Simulation summary

DFT-PBEsol predicts that Nb<sub>5</sub>TiN<sub>6</sub> (P-6m2) has a mean atomic volume of 10 A^3/atom.